Computed values

crystal, space group, system, theory, result
Sc2O2S, P63/mmc, Cr on Sc's site, "the study of a defect (r²SCAN, against HSE06's band edges)", "formation energy of the defect with the Fermi level at mid-gap, under growth conditions that favour it 1.27 eV"
MgCu2GeSe4, #82, point defect H_i, "the study of a defect (r²SCAN, against HSE06's band edges)", "formation energy of the defect with the Fermi level at mid-gap, under growth conditions that favour it 1.64 eV"
Sn2Zn7Mg2TeO16, #20, point defect Li_Zn, "the study of a defect (r²SCAN, against HSE06's band edges, with one trapped carrier's self-interaction removed)", "formation energy of the defect with the Fermi level at mid-gap, under growth conditions that favour it 0.91 eV"
TaCu3Se2S2, #35, point defect Hf_Ta, "the study of a defect (r²SCAN, against HSE06's band edges)", "formation energy of the defect with the Fermi level at mid-gap, under growth conditions that favour it 0.39 eV"
GaCaSiN3, #9, point defect As_Ga, "the study of a defect (r²SCAN, against HSE06's band edges)", "formation energy of the defect with the Fermi level at mid-gap, under growth conditions that favour it 4.01 eV"
ZnTeO3, #62, point defect Li_Zn, "the study of a defect (r²SCAN+rVV10, against HSE06's band edges)", "formation energy of the defect with the Fermi level at mid-gap, under growth conditions that favour it -0.37 eV"
NaLi2BO3, P21/m, O vacancy, "the study of a defect (r²SCAN, against HSE06's band edges)", "formation energy of the defect with the Fermi level at mid-gap, under growth conditions that favour it 1.40 eV"
IrSiSe, #14, point defect H_i, "the study of a defect (r²SCAN, against HSE06's band edges)", "formation energy of the defect with the Fermi level at mid-gap, under growth conditions that favour it 1.58 eV"
ZnAg2SiTe4, #82, point defect H_i, "the study of a defect (r²SCAN, against HSE06's band edges)", "formation energy of the defect with the Fermi level at mid-gap, under growth conditions that favour it 1.61 eV"
AlAgLiBS4, #82, point defect P_S, "the study of a defect (r²SCAN, against HSE06's band edges)", "formation energy of the defect with the Fermi level at mid-gap, under growth conditions that favour it 2.07 eV"
W2SeS3, Cmce, interstitial H, "the study of a defect (r²SCAN+rVV10, against HSE06's band edges)", "formation energy of the defect with the Fermi level at mid-gap, under growth conditions that favour it 2.07 eV"
Sr3SbBr3, I4132, Se on Br's site, "the study of a defect (r²SCAN, against HSE06's band edges, with one trapped carrier's self-interaction removed)", "formation energy of the defect with the Fermi level at mid-gap, under growth conditions that favour it 0.63 eV"
AlMgBO4, #1, point defect N_O, "the study of a defect (r²SCAN, against HSE06's band edges)", "formation energy of the defect with the Fermi level at mid-gap, under growth conditions that favour it 1.96 eV"
stishovite (SiO2), #136, point defect Cu_i, "the study of a defect (r²SCAN, against HSE06's band edges)", "formation energy of the defect with the Fermi level at mid-gap, under growth conditions that favour it 8.19 eV; copper interstitial defect formation energy relative to the pure element, with the Fermi level at midgap 8.19 eV"
ZnGaSnAs3, Imm2, Ge on Ga's site, "the study of a defect (r²SCAN+rVV10, against HSE06's band edges)", "formation energy of the defect with the Fermi level at mid-gap, under growth conditions that favour it 0.17 eV"
AlGaLa2O6, #148, point defect V_O, "the study of a defect (r²SCAN, against HSE06's band edges)", "formation energy of the defect with the Fermi level at mid-gap, under growth conditions that favour it 1.26 eV"
Ga2BAs3, #36, point defect H_i, "the study of a defect (r²SCAN, against HSE06's band edges)", "formation energy of the defect with the Fermi level at mid-gap, under growth conditions that favour it 1.69 eV"
VAgSrO4, #14, point defect Hg_Ag, "the study of a defect (r²SCAN, against HSE06's band edges)", "formation energy of the defect with the Fermi level at mid-gap, under growth conditions that favour it 1.22 eV"
Cd4TeSeS2, #121, point defect P_S, "the study of a defect (r²SCAN+rVV10, against HSE06's band edges, with one trapped carrier's self-interaction removed)", "formation energy of the defect with the Fermi level at mid-gap, under growth conditions that favour it 0.88 eV"
Ag2SrSiS4, #23, point defect H_i, "the study of a defect (r²SCAN+rVV10, against HSE06's band edges)", "formation energy of the defect with the Fermi level at mid-gap, under growth conditions that favour it 1.53 eV"
tetragonal Lu2Ge2O7, -, point defect Cl_i, "the study of a defect (r²SCAN, against HSE06's band edges)", "formation energy of the defect with the Fermi level at mid-gap, under growth conditions that favour it 3.82 eV; chlorine interstitial defect formation energy relative to the pure element, with the Fermi level at midgap 2.62 eV"
NdCs3O3, #12, point defect N_O, "the study of a defect (r²SCAN+rVV10, against HSE06's band edges)", "formation energy of the defect with the Fermi level at mid-gap, under growth conditions that favour it 2.66 eV"
SnInZnN3, #9, point defect O_N, "the study of a defect (r²SCAN+rVV10, against HSE06's band edges)", "formation energy of the defect with the Fermi level at mid-gap, under growth conditions that favour it -0.65 eV"
CuAu-ordered AlCuS2, -, point defect Be_Al, "the study of a defect (r²SCAN+rVV10, against HSE06's band edges)", "formation energy of the defect with the Fermi level at mid-gap, under growth conditions that favour it -0.29 eV"
Al2BeSiN4, #82, point defect Cl_i, "the study of a defect (r²SCAN, against HSE06's band edges, with one trapped carrier's self-interaction removed)", "formation energy of the defect with the Fermi level at mid-gap, under growth conditions that favour it 8.49 eV; chlorine interstitial defect formation energy relative to the pure element, with the Fermi level at midgap 6.86 eV"
Nd6PbGe2S14, #143, point defect H_i, "the study of a defect (r²SCAN, against HSE06's band edges)", "formation energy of the defect with the Fermi level at mid-gap, under growth conditions that favour it 1.46 eV"
NiAs-type MgTe, P63/mmc, interstitial H, "the study of a defect (r²SCAN+rVV10, against HSE06's band edges)", "formation energy of the defect with the Fermi level at mid-gap, under growth conditions that favour it 1.92 eV"
AlInN2, #1, point defect Zr_Al, "the study of a defect (r²SCAN+rVV10, against HSE06's band edges)", "formation energy of the defect with the Fermi level at mid-gap, under growth conditions that favour it -1.01 eV"
CuSiAsS, R3m, interstitial H, "the study of a defect (r²SCAN, against HSE06's band edges)", "formation energy of the defect with the Fermi level at mid-gap, under growth conditions that favour it 1.80 eV"
AlGa2InAs4, #31, point defect H_i, "the study of a defect (r²SCAN+rVV10, against HSE06's band edges)", "formation energy of the defect with the Fermi level at mid-gap, under growth conditions that favour it 1.95 eV"
Al6Zn2Cu3Li3SeS13, #3, point defect P_S, "the study of a defect (r²SCAN, against HSE06's band edges, with one trapped carrier's self-interaction removed)", "formation energy of the defect with the Fermi level at mid-gap, under growth conditions that favour it 0.18 eV"
chalcopyrite BeSnAs2, I-42d, interstitial H, "the study of a defect (r²SCAN, against HSE06's band edges)", "formation energy of the defect with the Fermi level at mid-gap, under growth conditions that favour it 1.97 eV"